DFT results

the reaction SiN(CH3)2* → N(CH3)2* + Si* on Mo(321) / harmonic transition-state theory on optB88-vdW//rev-vdW-DF2 (remark: the same calculation in rev-vdW-DF2 missed its lab check on barriers) / log₁₀ of the forward rate constant k<sub>f</sub> (s⁻¹) at 200 °C: 9.1 / log₁₀ of the forward rate constant k<sub>f</sub> (s⁻¹) at 300 °C: 9.9 / log₁₀ of the forward rate constant k<sub>f</sub> (s⁻¹) at 400 °C: 10.4 / log10 of the reverse rate constant in s⁻¹ at 300 °C, per site at unit coverages: 1.9
reaction Ru(CH2CHCH2)(cod)* → Ru(CH2CHCH2)* + cod* on Ru(0001), cod: 1,5-cyclooctadiene / harmonic transition-state theory on rev-vdW-DF2 (remark: this method missed its lab check on barriers; only an estimate, as no saddle converged) / log₁₀ of the forward rate constant k<sub>f</sub> (s⁻¹) at 200 °C: -3.9 / log₁₀ of the forward rate constant k<sub>f</sub> (s⁻¹) at 300 °C: -0.5 / log₁₀ of the forward rate constant k<sub>f</sub> (s⁻¹) at 400 °C: 1.9 / log10 of the reverse rate constant in s⁻¹ at 300 °C, per site at unit coverages: -3.7
decomposition step of surface-bound cyclic CH(CH<sub>3</sub>)CH<sub>2</sub>CH<sub>2</sub>CH<sub>2</sub>CH<sub>2</sub> to cyclic C(CH<sub>3</sub>)CH<sub>2</sub>CH<sub>2</sub>CH<sub>2</sub>CH<sub>2</sub> plus adsorbed H on Rh(111) / harmonic transition-state theory on r2SCAN+rVV10//rev-vdW-DF2 (remark: the same calculation in rev-vdW-DF2 missed its lab check on barriers; the slab's lower magnetic state isn't used) / log₁₀ of the forward rate constant k<sub>f</sub> (s⁻¹) at 200 °C: 5.9 / log₁₀ of the forward rate constant k<sub>f</sub> (s⁻¹) at 300 °C: 7.0 / log₁₀ of the forward rate constant k<sub>f</sub> (s⁻¹) at 400 °C: 7.8 / log10 of the reverse rate constant in s⁻¹ at 300 °C, per site at unit coverages: 6.2 / log10 of the reactive sticking probability at 300 °C: -1.0
the reaction Cu(CH3)* + H* → Cu* + CH4* on Cu(111) / harmonic transition-state theory on r2SCAN+rVV10//rev-vdW-DF2 (remark: the same calculation in rev-vdW-DF2 missed its lab check on barriers; the saddle is only one stage's, and another may be higher; DFT didn't follow the whole path) / base-10 logarithm of the per-site forward rate constant in s⁻¹ at 200 °C and unit coverages: 4.8 / base-10 logarithm of the per-site forward rate constant in s⁻¹ at 300 °C and unit coverages: 6.3 / base-10 logarithm of the per-site forward rate constant in s⁻¹ at 400 °C and unit coverages: 7.3 / log10 of the reverse rate constant in s⁻¹ at 300 °C, per site at unit coverages: 2.3
elementary step *Al(acac)I2 → *AlI<sub>2</sub> + *acac on Al<sub>3</sub>Sc(111) (Al/Sc-terminated), acac: acetylacetonate / harmonic transition-state theory on optB88-vdW//rev-vdW-DF2 (remark: the same calculation in rev-vdW-DF2 missed its lab check on barriers) / log₁₀ of the forward rate constant k<sub>f</sub> (s⁻¹) at 200 °C: 6.0 / log₁₀ of the forward rate constant k<sub>f</sub> (s⁻¹) at 300 °C: 7.4 / log₁₀ of the forward rate constant k<sub>f</sub> (s⁻¹) at 400 °C: 8.3 / log10 of the reverse rate constant in s⁻¹ at 300 °C, per site at unit coverages: 10.3 / log10 of the reactive sticking probability at 300 °C: 0.0
the reaction cyclo[CH2CH2CHCHCH]* → CpH* + H* on Al-terminated θ-CuAl2(001) / harmonic transition-state theory on r2SCAN+rVV10//rev-vdW-DF2 (remark: the same calculation in rev-vdW-DF2 missed its lab check on barriers) / log₁₀ of the forward rate constant k<sub>f</sub> (s⁻¹) at 200 °C: 2.5 / log₁₀ of the forward rate constant k<sub>f</sub> (s⁻¹) at 300 °C: 4.3 / log₁₀ of the forward rate constant k<sub>f</sub> (s⁻¹) at 400 °C: 5.6 / log10 of the reverse rate constant in s⁻¹ at 300 °C, per site at unit coverages: 6.3
elementary step CoI* → Co* + I* on the (110) surface of CoAl with mixed Al/Co termination / harmonic transition-state theory on optB88-vdW//rev-vdW-DF2 (remark: the same calculation in rev-vdW-DF2 missed its lab check on barriers; the program warned about an electronic state; no saddle, as the path falls straight to the products) / log₁₀ of the forward rate constant k<sub>f</sub> (s⁻¹) at 200 °C: 10.9 / log₁₀ of the forward rate constant k<sub>f</sub> (s⁻¹) at 300 °C: 11.1 / log₁₀ of the forward rate constant k<sub>f</sub> (s⁻¹) at 400 °C: 11.3 / log10 of the reverse rate constant in s⁻¹ at 300 °C, per site at unit coverages: 9.1
the reaction HN(CH3)2* → N(CH3)2* + H* on Co/Si-terminated CoSi(100) / harmonic transition-state theory on RPBE//rev-vdW-DF2 / log₁₀ of the forward rate constant k<sub>f</sub> (s⁻¹) at 200 °C: 0.6 / log₁₀ of the forward rate constant k<sub>f</sub> (s⁻¹) at 300 °C: 2.8 / log₁₀ of the forward rate constant k<sub>f</sub> (s⁻¹) at 400 °C: 4.3 / log10 of the reverse rate constant in s⁻¹ at 300 °C, per site at unit coverages: 4.3 / log10 of the reactive sticking probability at 300 °C: -9.4
the reaction SiCl3N(CH3)2* → N(CH3)2* + SiCl3* on Si-terminated TaSi2(10-12) / harmonic transition-state theory on RPBE//rev-vdW-DF2 (remark: the reactant is unbound in this method, so this means little) / log₁₀ of the forward rate constant k<sub>f</sub> (s⁻¹) at 200 °C: -4.8 / log₁₀ of the forward rate constant k<sub>f</sub> (s⁻¹) at 300 °C: -1.8 / log₁₀ of the forward rate constant k<sub>f</sub> (s⁻¹) at 400 °C: 0.3
the reaction SiH2Br* → SiH2* + Br* on Si-terminated hexagonal MoSi2(10-11) / harmonic transition-state theory on optB88-vdW//rev-vdW-DF2 (remark: the same calculation in rev-vdW-DF2 missed its lab check on barriers) / log₁₀ of the forward rate constant k<sub>f</sub> (s⁻¹) at 200 °C: 12.1 / log₁₀ of the forward rate constant k<sub>f</sub> (s⁻¹) at 300 °C: 12.2 / log₁₀ of the forward rate constant k<sub>f</sub> (s⁻¹) at 400 °C: 12.2
ligand loss from W(CH<sub>3</sub>C(CH<sub>2</sub>)(CH<sub>3</sub>)N)((CH<sub>3</sub>)<sub>3</sub>CN)* to give W((CH<sub>3</sub>)<sub>3</sub>CN)* and CH<sub>3</sub>C(CH<sub>2</sub>)(CH<sub>3</sub>)N* on W(110) / harmonic transition-state theory on r2SCAN+rVV10//rev-vdW-DF2 (remark: the same calculation in rev-vdW-DF2 missed its lab check on barriers; a ligand is bound by another atom than usual) / log₁₀ of the forward rate constant k<sub>f</sub> (s⁻¹) at 200 °C: 3.6 / log₁₀ of the forward rate constant k<sub>f</sub> (s⁻¹) at 300 °C: 5.5 / log₁₀ of the forward rate constant k<sub>f</sub> (s⁻¹) at 400 °C: 6.9
splitting of adsorbed Si<sub>3</sub>H<sub>8</sub> into adsorbed SiH<sub>3</sub>SiHSiH<sub>3</sub> and one hydrogen adatom on Si-terminated CoSi<sub>2</sub>(111) with silicon predeposited at an areal density of 16.1 atoms/nm², 1.12 nm² cell / harmonic transition-state theory on rev-vdW-DF2 (remark: this method missed its lab check on clean surfaces' barriers) / log₁₀ of the forward rate constant k<sub>f</sub> (s⁻¹) at 200 °C: 7.6 / log₁₀ of the forward rate constant k<sub>f</sub> (s⁻¹) at 300 °C: 8.4 / log₁₀ of the forward rate constant k<sub>f</sub> (s⁻¹) at 400 °C: 9.0 / log10 of the reverse rate constant in s⁻¹ at 300 °C, per site at unit coverages: 0.6 / log10 of the reactive sticking probability at 300 °C: -4.1
the reaction Al(CH3)F2* → AlF2* + CH3* on Al-terminated γ-TiAl(110) / harmonic transition-state theory on r2SCAN+rVV10//rev-vdW-DF2 (remark: the same calculation in rev-vdW-DF2 missed its lab check on barriers; only an estimate, as no saddle converged; the slab's lower magnetic state isn't used) / log₁₀ of the forward rate constant k<sub>f</sub> (s⁻¹) at 200 °C: 3.7 / log₁₀ of the forward rate constant k<sub>f</sub> (s⁻¹) at 300 °C: 5.3 / log₁₀ of the forward rate constant k<sub>f</sub> (s⁻¹) at 400 °C: 6.4 / log10 of the reverse rate constant in s⁻¹ at 300 °C, per site at unit coverages: 10.4 / log10 of the reactive sticking probability at 300 °C: 0.0
reaction Si(CH3)2(N(C(CH3)(NCH3))(CH3))* → Si(CH3)(N(C(CH3)(NCH3))(CH3))* + CH3* on Ir(111) / harmonic transition-state theory on rev-vdW-DF2 (remark: this method missed its lab check on barriers; only an estimate, as no saddle converged) / log₁₀ of the forward rate constant k<sub>f</sub> (s⁻¹) at 200 °C: 7.9 / log₁₀ of the forward rate constant k<sub>f</sub> (s⁻¹) at 300 °C: 8.7 / log₁₀ of the forward rate constant k<sub>f</sub> (s⁻¹) at 400 °C: 9.3 / log10 of the reverse rate constant in s⁻¹ at 300 °C, per site at unit coverages: 3.4
formation of CCHCHCCHC* and an adsorbed hydrogen atom from CHCHCCHCHC* on silicon-terminated C49-type TiSi<sub>2</sub>(021) (Miller indices for a < c < b) / harmonic transition-state theory on optB88-vdW//rev-vdW-DF2 (remark: the same calculation in rev-vdW-DF2 missed its lab check on barriers; the surface itself rearranges) / log₁₀ of the forward rate constant k<sub>f</sub> (s⁻¹) at 200 °C: 5.6 / log₁₀ of the forward rate constant k<sub>f</sub> (s⁻¹) at 300 °C: 7.0 / log₁₀ of the forward rate constant k<sub>f</sub> (s⁻¹) at 400 °C: 8.1
the reaction CH2CO* + O* → CHCO* + OH* on Co(0001) / harmonic transition-state theory on rev-vdW-DF2 (remark: this method missed its lab check on barriers) / base-10 logarithm of the per-site forward rate constant in s⁻¹ at 200 °C and unit coverages: 3.5 / base-10 logarithm of the per-site forward rate constant in s⁻¹ at 300 °C and unit coverages: 5.3 / base-10 logarithm of the per-site forward rate constant in s⁻¹ at 400 °C and unit coverages: 6.5 / log10 of the reverse rate constant in s⁻¹ at 300 °C, per site at unit coverages: 2.9